Task: estimate the r2SCAN on HSE06 geometries result for an O–Si defect pair (O_i–Si_Zr) in monoclinic zirconium(IV) oxide in P2_1/c (charge -1, spin 1/2, about C1 symmetry, nucleus: Zr with 8 O at 2.07 to 2.40 Å, 2.26 Å from the atom with the most spin) (remark: this charge is never the stable one).
Answer: quadrupole coupling eQVzz/h of ⁹¹Zr 19.3 MHz and net spin on the atom (in its Voronoi cell) -0.010 electrons